Calculated properties

Task: estimate the LDA result for Pb6S3SeTe2 (C2/m) (-1% biaxial strain in the (100) plane).
Answer: energy relative to the unstrained cell 1.947 meV/atom and mean in-plane stress, positive in tension -1.167 GPa